Computed values

- BaLuTe2Br (space group P4/mmm): WC (remark: without LO-TO splitting) highest optical phonon frequency at Γ 226 cm⁻¹
- FeGaO4 (space group P2_1/c): MACE-MPA-0 (machine-learned potential) (remark: not the ground state; without LO-TO splitting) highest optical phonon frequency at Γ 535 cm⁻¹
- MnCoPd2Ni2 (space group P2/m): DFT-r2SCAN (remark: without LO-TO splitting) highest optical phonon frequency at Γ 275 cm⁻¹
- Ti6CoPd (space group I4/mmm): DFT-HSE06 (remark: without LO-TO splitting) highest optical phonon frequency at Γ 283 cm⁻¹
- Ga3Al2N4As (space group Cm): SevenNet-0 (machine-learned potential) (remark: without LO-TO splitting) highest optical phonon frequency at Γ 561 cm⁻¹
- TaRhGa (space group Pnma): DFT-PBEsol (remark: without LO-TO splitting) highest optical phonon frequency at Γ 279 cm⁻¹
- Na3NbO8 (space group I-42m): MACE-MPA-0 (machine-learned potential) (remark: without LO-TO splitting) highest optical phonon frequency at Γ 854 cm⁻¹
- Co9B2Ge4 (space group I-42m): SevenNet-0 (machine-learned potential) (remark: without LO-TO splitting) highest optical phonon frequency at Γ 547 cm⁻¹
- CoC4N2H4F2 (space group Cmmm): rVV10 (remark: not the ground state; without LO-TO splitting) highest optical phonon frequency at Γ 3183 cm⁻¹
- AlIn2Ga2N5 (space group Immm): SevenNet-0 (machine-learned potential) (remark: without LO-TO splitting) highest optical phonon frequency at Γ 583 cm⁻¹
- ScGa3Al2N6 (space group C222): DFT-PBEsol (remark: without LO-TO splitting) highest optical phonon frequency at Γ 720 cm⁻¹
- Al2Ti2O7 (space group Fd-3m): CHGNet 0.3.0 (machine-learned potential) (remark: without LO-TO splitting) highest optical phonon frequency at Γ 831 cm⁻¹